| Crystal | Method | Binding energy per unit area [meV Å⁻²] | vdW gap width [Å] | Interfacial dipole shift [eV] |
|---|---|---|---|---|
| vertical phosphorene/GaGeTe heterostructure of monolayers | r2SCAN+rVV10 | 15.9 | 3.68 | 0.147 |
| vertical SnSe2/MoSe2 heterostructure of monolayers | r2SCAN+rVV10 | 14.9 | 3.52 | 0.0105 |
| vertical MoS2/GeS heterostructure of monolayers | r2SCAN+rVV10 | 18.5 | 3.25 | 0.0635 |
| GaSe on HfS2 | r2SCAN+rVV10 | 13.0 | 3.49 | -0.0586 |